First-principles data

Calculations on substitutional Ge on the Si site at the C core of the basal 90° Shockley partial dislocation in SiC (silicon carbide) (No. 186) (4H polytype, Burgers vector 1/3⟨1-100⟩, line along ⟨11-20⟩, glide plane (0001), core structure: glide set, with the double-period reconstruction, one defect per 12.3 Å of line) with HSE06 on r2SCAN geometries (remark: the same calculation in r2SCAN missed its lab check in Si) yield a dislocation binding energy of the defect with charge 0, positive if attractive of 0.28 eV. With r2SCAN, we obtain for boron on the gallium sublattice at the As-core 90° Shockley partial dislocation in GaAs (gallium arsenide) (No. 216) (Burgers vector 1/6⟨112⟩, line along ⟨110⟩, glide plane (111), core structure: glide set, with the double-period reconstruction, one defect per 16.0 Å of line) (remark: this method missed its lab check in Si) a segregation energy to the dislocation with EF at VBM + 0.2 eV, sign chosen so that positive means attraction of 0.41 eV and a segregation energy to the dislocation with EF at VBM + 0.82 eV, sign chosen so that positive means attraction of 0.92 eV.